First-principles data

| compound | symmetry | case | method | remark | result |
|---|---|---|---|---|---|
| Nb14IrPt | No. 65 | 193Ir Mössbauer parameters | r²SCAN | - | Ir quadrupole splitting 4.26 mm/s; V_zz at the Ir nucleus 27.4 ×10²¹ V/m²; asymmetry parameter of the electric field gradient at Ir 0.23 |
| AgCuHgSiS4 | No. 82 | - | GW (G₀W₀@r2SCAN) | - | calculated min. direct gap 1.42 eV; calculated band gap including spin-orbit coupling 1.40 eV; calculated direct band gap with SOC 1.40 eV |
| Li2HfF6 | No. 162 | O_F | r2SCAN with HSE06 band edges | - | charge-state transition level (2+/+) referenced to the VBM 1.23 eV |
| Co6Si2B | No. 189 | - | r2SCAN+SOC | - | MAE per unit volume 0.16 MJ/m³; E_MAE 0.015 meV per magnetic atom |
| Sr3Pt2Ga4 | No. 12 | - | r²SCAN | - | V_zz at the Pt nucleus -16.6 ×10²¹ V/m²; asymmetry parameter of the electric field gradient at Pt 0.63 |
| Hf3GeO8 | No. 215 | Cr_Hf, growth conditions giving the lowest defect formation energy | r2SCAN with HSE06 band edges | - | defect formation energy at mid-gap 1.01 eV |
| La6HgGe2S14 | No. 143 | - | r²SCAN | - | V_zz at the Hg nucleus 4.39 ×10²¹ V/m²; asymmetry parameter of the electric field gradient at Hg 0.00; abs(C_Q) for Hg 41.1 MHz; max. NQR freq. (Hg) 20.5 MHz |
| AuSnSe4 | No. 12 | 197Au Mössbauer parameters | r2SCAN+rVV10 | - | Au quadrupole splitting -1.19 mm/s; V_zz at the Au nucleus -11.2 ×10²¹ V/m²; asymmetry parameter of the electric field gradient at Au 0.12 |
| VNi9Al2 | No. 123 | - | r²SCAN | - | spin wave (SW) bandwidth W_SW 324 meV; spin-wave exchange stiffness D 469 meV Å²; exchange stiffness 1.2 pJ/m |
| Zr6IrPd5 | No. 71 | 193Ir Mössbauer parameters | r²SCAN | - | Ir quadrupole splitting 0.52 mm/s; V_zz at the Ir nucleus 3.35 ×10²¹ V/m²; asymmetry parameter of the electric field gradient at Ir 0.31 |
| Sr4BiAsO | No. 107 | free carriers (electrons) | HSE06+SOC | - | thermopower at 900 K for a doping level of 1e+18 cm⁻³ -520 uV/K; thermopower at 900 K for a doping level of 1e+19 cm⁻³ -327 uV/K; thermopower at 900 K for a doping level of 1e+20 cm⁻³ -164 uV/K |
| DyPtSb | No. 216 | V_Sb | DD-RSH-CAM | 4f levels left out | charge-state transition level (+/0) referenced to the VBM 0.14 eV; charge-state transition level (+/0) under the CBM 0.54 eV |
| Co2FePdSe6 | No. 146 | - | r²SCAN | - | Weiss constant θ 57 K |
| ZnBeTe2 | No. 8 | - | r2SCAN+rVV10 | - | one-dimensional rms displacement of Zn atoms at 298 K 0.112 angstrom; one-dimensional rms displacement of Be atoms at 298 K 0.108 angstrom; one-dimensional rms displacement of Te atoms at 298 K 0.094 angstrom |
| C6H6I2N2O | No. 2 | - | r2SCAN+rVV10 shifted to the HSE06 gap | - | V-number 9.9 |
| MnRuIr2 | No. 123 | - | r2SCAN+SOC | - | orbital moment of Ru for c-axis magnetisation 0.063 Bohr magnetons; orbital moment of Ir for c-axis magnetisation 0.090 Bohr magnetons; ruthenium orbital moment m_orb for S ∥ a 0.091 Bohr magnetons; iridium orbital moment m_orb for S ∥ a 0.107 Bohr magnetons |
| Nb6FeIr | Pm-3 | - | r²SCAN | - | antiferromagnetic transition temperature 288 K; mean-field transition temperature T_MF 505 K |
| HfO2 | Pca21 | interstitial Al, in the growth that favours it most | r2SCAN with HSE06 band edges | - | defect formation energy of the +1 charge state for E_F at the valence band edge 0.94 eV |
| BaHfN2 (001) (P4/nmm) with a TaP (001) (I41md) overlayer | - | - | r2SCAN+rVV10 | - | shortest interatomic distance across the interface 3.18 angstrom; interface dipole (ID) 2.29 eV |
| Zr8VSn2 | No. 71 | - | r2SCAN+SOC | - | MAE per unit volume 0.14 MJ/m³; E_MAE 0.22 meV per magnetic atom |
| 3R-MoSeS | No. 160 | Se_Mo | HSE06 | - | charge-state transition level (0/-) referenced to the VBM 0.52 eV; charge-state transition level (0/-) under the CBM 0.85 eV; charge-state transition level (-/2-) referenced to the VBM 1.19 eV; charge-state transition level (-/2-) under the CBM 0.19 eV |
| orthorhombic CaGeO3 perovskite | - | Al_Ge, growth conditions giving the lowest defect formation energy | r2SCAN with HSE06 band edges | - | defect formation energy at mid-gap 0.79 eV |
| MnRh3In2 | P-3m1 | - | r2SCAN+SOC | - | orbital moment of Mn for c-axis magnetisation 0.019 Bohr magnetons; manganese orbital moment m_orb for S ∥ a 0.018 Bohr magnetons |
| La4Pt3Au | No. 25 | - | r²SCAN | - | V_zz at the Au nucleus 18.8 ×10²¹ V/m²; asymmetry parameter of the electric field gradient at Au 0.01; abs(C_Q) for Au 249 MHz; max. NQR freq. (Au) 125 MHz |